Computed values

formula & system & theory & remark & result \\
\hline
surface reaction CCHCHCC_ads → CCHCHC_ads + C$_{ads}$ over Ir(100) & - & rev-vdW-DF2 & this method missed its lab check & barrier height from the adsorbed reactant to the transition state 1.38 eV \\
NH$_3$* → NH$_2$* + H* on Rh(211) at a MeCp precoverage of 1.7 nm⁻² & 1.78 nm² of surface per periodic cell & RPBE//rev-vdW-DF2 & the layer has a lower arrangement that the search missed & barrier height from the adsorbed reactant to the transition state 1.36 eV; activation energy of the reverse reaction from the separately adsorbed products 1.81 eV \\